DFT results

PBE0-1/3 run on lithium mercury thallium telluride LiHg2TlTe4 in P1, triclinic (remark: doubtful: it includes the strain energy of another functional's geometry) finished: configurational energy (I-42m ordering taken as zero) = 4.142 meV/atom
MS-B86bl run on silver lithium titanium sulfide Ag2Li2TiS4 in Cm, monoclinic (remark: doubtful: it includes the strain energy of another functional's geometry) finished: configurational energy (I-42m ordering taken as zero) = -26.44 meV/atom
B1WC run on Cd4AsSe2I in C2, monoclinic (remark: doubtful: it includes the strain energy of another functional's geometry) finished: configurational energy (I-42m ordering taken as zero) = -3.105 meV/atom
revTPSS run on SnMg2SiN4 in Aem2, orthorhombic (remark: doubtful: it includes the strain energy of another functional's geometry) finished: configurational energy (I-42m ordering taken as zero) = 17.58 meV/atom
OFR2 run on AgCu2MnSe4 in Ama2 (remark: doubtful: it includes the strain energy of another functional's geometry) finished: configurational energy (I-42m ordering taken as zero) = 13.56 meV/atom
PBEsol run on CdCu2GeS4 in Aem2, orthorhombic finished: configurational energy (I-42m ordering taken as zero) = 21.66 meV/atom
N12 run on sodium zinc aluminum selenide NaZn2AlSe4 in Ama2, orthorhombic finished: configurational energy (I-42m ordering taken as zero) = 56.36 meV/atom
LDA run on Cu2ZnGaTe4 in C2 (remark: doubtful: it includes the strain energy of another functional's geometry) finished: configurational energy (I-42m ordering taken as zero) = -1.708 meV/atom
LAK run on sodium lithium molybdenum oxide NaLi2MoO4 in P-421m, tetragonal (remark: doubtful: it includes the strain energy of another functional's geometry) finished: configurational energy (I-42m ordering taken as zero) = 457.2 meV/atom
r²SCAN run on Mg2CuGaSe4 in Ama2 finished: configurational energy (I-42m ordering taken as zero) = 24.32 meV/atom
N12-SX run on silver zinc gallium sulfide AgZn2GaS4 in Ama2, orthorhombic (remark: doubtful: it includes the strain energy of another functional's geometry) finished: configurational energy (I-42m ordering taken as zero) = 43.07 meV/atom
PBEsol run on Cu2BeSiS4 in I-4, tetragonal finished: configurational energy (I-42m ordering taken as zero) = -32.86 meV/atom
B1WC run on Cu2TlAlSe4 in Ama2 (remark: doubtful: it includes the strain energy of another functional's geometry) finished: configurational energy (I-42m ordering taken as zero) = 36.39 meV/atom
HSE06 run on rubidium cesium niobium oxide Rb2CsNbO4 in Aem2, orthorhombic (remark: doubtful: it includes the strain energy of another functional's geometry) finished: configurational energy (I-42m ordering taken as zero) = 14.72 meV/atom
LDA run on copper gallium aluminum selenide Cu2GaAlSe4 in Ama2, orthorhombic (remark: doubtful: it includes the strain energy of another functional's geometry) finished: configurational energy (I-42m ordering taken as zero) = 29.08 meV/atom
PET-OMat-S (machine-learned potential) run on PbCd2HgSe4 in C2 finished: configurational energy (I-42m ordering taken as zero) = 0.922 meV/atom
r²SCAN run on Hg4SSeTe2 in Ama2, orthorhombic finished: configurational energy (I-42m ordering taken as zero) = -5.098 meV/atom
r²SCAN run on NaMg2InSe4 in Ama2 finished: configurational energy (I-42m ordering taken as zero) = 21.77 meV/atom
PBEsol+D3 run on silver aluminum sulfide Ag3AlS4 in Pmm2, orthorhombic (remark: doubtful: it includes the strain energy of another functional's geometry) finished: configurational energy (I-42m ordering taken as zero) = 15.41 meV/atom
HSE06 run on Li2HgSiSe4 in Aem2 finished: configurational energy (I-42m ordering taken as zero) = 4.695 meV/atom
r2SCAN-L run on magnesium copper scandium sulfide Mg2CuScS4 in Pmm2, orthorhombic (remark: doubtful: it includes the strain energy of another functional's geometry) finished: configurational energy (I-42m ordering taken as zero) = 49.08 meV/atom
PBEsol run on magnesium silver aluminum sulfide Mg2AgAlS4 in I-4, tetragonal finished: configurational energy (I-42m ordering taken as zero) = 10.53 meV/atom
SOGGA run on zinc indium tin antimonide ZnIn2SnSb4 in Amm2, orthorhombic finished: configurational energy (I-42m ordering taken as zero) = 9.126 meV/atom
r2SCAN+rVV10 run on zinc copper gallium selenide Zn2CuGaSe4 in Pmm2, orthorhombic (remark: doubtful: it includes the strain energy of another functional's geometry) finished: configurational energy (I-42m ordering taken as zero) = 40.69 meV/atom